Calculated properties

Q: What does DFT-HSE06 give for interstitial H near the interface of amorphous La2O3 on amorphous SiO2 (1.6 Å into the amorphous La2O3 from interface 2, bonded to 1 La + 1 O at charge +1, bonded to 4 La at charge -1) (remark: one site in one model; includes a wider rearrangement of the stack; not converged with the cell's size; its depth differs with its charge; this method missed its lab check)?
A: The (+1/-1) charge transition level above the VBM of amorphous La2O3 is 3.21 eV, the trap depth below the conduction band of amorphous La2O3, +1/-1 transition is 1.52 eV, the (+1/-1) charge transition level above the VBM of amorphous SiO2 is 5.35 eV and the trap depth below the conduction band of amorphous SiO2, +1/-1 transition is 2.13 eV.